[ωB97M-V//ωB97X-D3(BJ)] the gas-phase ligand exchange ReF6 + AlH3 → ReHF5 + AlH2F: κ_Eck at 100 °C for the highest-lying TS = 1, κ_Eck at 200 °C for the highest-lying TS = 0.99, κ_Eck at 300 °C for the highest-lying TS = 0.99, κ_Eck at 400 °C for the highest-lying TS = 0.99